Within HSE06, monoclinic AlNbO4 ([100], [010] shear strain component = +1.5%) (remark: doubtful) is found to have an effective mass of electrons of 1.28 m_e.
K2NaO9Ta3 (P-3m1, no. 164) (-0.8% isotropic strain within the (0001) plane) was studied in HSE06, where its calculated smallest direct gap equals 3.825 eV, its strain energy equals 2.035 meV per atom and its mean biaxial stress (tension positive) equals -3.056 GPa.
Within HSE06, CaPbY4O8 (F-43m) is found to have a density ρ of 5.334 g/cm^3, a ⟨dNN⟩ of 2.289 Å, a unit-cell edge length a of 9.691 Å and a ⟨dNN⟩ (Pb site, 4-fold coordination) of 2.396 Å.
Within HSE06, Ba4SnBr10 (I4/m) is found to have an effective mass of electrons of 1.37 m_e.
Ni8Si (I4/mmm, no. 139) was studied in PBEsol, where its softest optical mode frequency at q = 0 (negative if unstable) equals 169.7 1/cm.
Within TASK, MoS4Sr (I41/amd, no. 141) (+3% isotropic strain within the (001) plane) is found to have a calculated bandgap of 1.82 eV.
CuPd2V (Fmmm, no. 69) was studied in OFR2, where its electronic DOS in a window of about ±0.4 eV centered on the Fermi energy equals 0.744 states/eV per atom and its largest local magnetic moment (spin contribution) equals 1.517 Bohr magnetons.
Cd2HgMg3Se6 (P3m1, no. 156) was studied in HSE06, where its calculated bandgap equals 1.61 eV.
Within r²SCAN+rVV10+SOC, La2AgAuIn4 (Amm2) is found to have an electronic DOS in a window of about ±0.2 eV centered on the Fermi energy of 0.417 states/eV per atom.
Within optB86b-vdW, AlCoNiTi (P4222, no. 93) (remark: doubtful: it includes the strain energy of another functional's geometry) is found to have an E_form of -0.53 eV atom⁻¹.
O2Si (P1, no. 1) (uniaxial [100] strain of -1%) was studied in PBEsol (remark: doubtful: it relaxed to a cell whose proportions differ from the given one's by over 8%), where its effective mass of electrons equals 0.59 m_e. Experiment gives O2Si (amorphous) an electron mass of 0.5 m_e (film, tunnelling effective mass, thermally grown thin oxide, Fowler-Nordheim tunnelling).
AgPt6Zr (P4/mmm, no. 123) (+2.4% isotropic strain within the (001) plane) was studied in PBEsol, where its electronic DOS in a window of about ±0.2 eV centered on the Fermi energy equals 0.916 states/eV per atom, its strain energy equals 14.05 meV per atom and its mean biaxial stress (tension positive) equals 5.624 GPa.